Computed values

crystal	case	method	remark	result
P21/c-phase Hf0.5Zr0.5O2 doped with tin (6.25% of cations) and containing uncompensated oxygen vacancies (1.56% of oxygen sites)	0 GPa, Hf15Zr15Sn2O63 quasirandom supercell, single configuration	r2SCAN+rVV10	not checked against measurements	relative energy with respect to the ferroelectric Pca2_1 phase -25.0 meV per formula unit
Pd_Al defect 4.2 Å beneath the Al/Ni-terminated (110) surface of NiAl	-	rev-vdW-DF2	this method missed its lab check on pure metals	E_sub (Pd replacing Al, solid Pd and Al as references) 0.79 eV
am-Ga2O3	Ga atom (with a share of the trapped electrons; neighbours O at 1.81, 1.91 and 1.96 Å; nearest metal Ga at 2.48 Å; 1.55 Å from the defect) at an O vacancy (charge 0; the missing O was bonded to 4 Ga; nearest metals Ga at 1.5 Å, Ga at 1.8 Å, Ga at 2.3 Å, Ga at 2.3 Å and Ga at 3.4 Å)	r²SCAN	not checked against measurements; a learned potential made the glass; with the core hole its sign may differ	Ga 1s binding energy shift without final-state effects, relative to the Ga average in the defect-free film -0.40 eV; Ga 1s BE shift (initial state only, same atom, defective minus pristine) -0.32 eV
Langmuir–Hinshelwood step cyclo[CH(O)CHCHCHCHCH](a) + O(a) → cyclo[CCHCH(O)CHCHCH](a) + OH(a) over Ir(211)	-	rev-vdW-DF2	this method missed its lab check	ETS − EIS, with the reactants adsorbed separately as the initial state 1.49 eV